{"formula": "Ta3Te5S", "case": "isolated sheet", "xc": "PBE", "remark": "doubtful: it includes the strain energy of another functional's geometry", "formation energy per atom [eV atom⁻¹]": -0.40}
{"formula": "MnP-type PdGe", "xc": "r²SCAN", "formation energy per atom [eV atom⁻¹]": -0.43}
{"formula": "Ga2Al4P2SbAs3", "sg": "P1", "xc": "MACE-MPA-0+D3(BJ) (machine-learned potential)", "formation energy per atom [eV atom⁻¹]": -0.38}
{"formula": "InSb3Se3Te3", "sg": "Cm", "case": "isolated sheet, layer count 1", "xc": "r2SCAN+D4", "remark": "doubtful: it includes the strain energy of another functional's geometry", "formation energy per atom [eV atom⁻¹]": -0.21}
{"formula": "corundum-type In2O3", "sg": "R-3c", "xc": "r²SCAN", "remark": "doubtful: it includes the strain energy of another functional's geometry", "formation energy per atom [eV atom⁻¹]": -1.82, "experimental value": "formation enthalpy -925.92 kJ/mol (α, 298 K)"}
{"formula": "ordered Hf0.5Zr0.5C", "sg": "R-3m", "xc": "PBEsol", "formation energy per atom [eV atom⁻¹]": -0.97}
{"formula": "ordered InTe0.5Se0.5", "sg": "R3m", "case": "isolated sheet, layer count 1", "xc": "PBE+D3", "formation energy per atom [eV atom⁻¹]": -0.37}
{"formula": "Zr3CN2", "sg": "Immm", "xc": "PBE", "formation energy per atom [eV atom⁻¹]": -1.53}
{"formula": "delta-Al3Ni2", "sg": "P-3m1", "xc": "PET-OMat-S (machine-learned potential)", "formation energy per atom [eV atom⁻¹]": -0.61, "experimental value": "formation enthalpy -67.5 kcal/mol, or -0.585 eV/atom (298 K)"}
{"formula": "NaCdGa2", "sg": "Fm-3m", "xc": "PBE", "formation energy per atom [eV atom⁻¹]": -0.01}
{"formula": "damiaoite (PtIn2)", "xc": "PBE", "remark": "doubtful: it includes the strain energy of another functional's geometry", "formation energy per atom [eV atom⁻¹]": -0.44}
{"formula": "GaB2Al3N6", "sg": "P31m", "xc": "PBE", "formation energy per atom [eV atom⁻¹]": -0.98}
{"formula": "In3GaAs2N2", "sg": "Pm", "xc": "LDA", "remark": "doubtful: it includes the strain energy of another functional's geometry", "formation energy per atom [eV atom⁻¹]": -0.12}
{"formula": "InAl2N3", "sg": "R3", "xc": "PET-OMAD-S+D3(BJ) (machine-learned potential)", "formation energy per atom [eV atom⁻¹]": -0.99}
{"formula": "ordered Cd0.5Zn0.5Sn0.5Ge0.5O3", "sg": "R3", "xc": "PBEsol", "formation energy per atom [eV atom⁻¹]": -1.56}
{"formula": "BAs", "sg": "P6_3/mmc", "xc": "PET-OMAD-S (machine-learned potential)", "remark": "doubtful: it includes the strain energy of another functional's geometry", "formation energy per atom [eV atom⁻¹]": 0.45}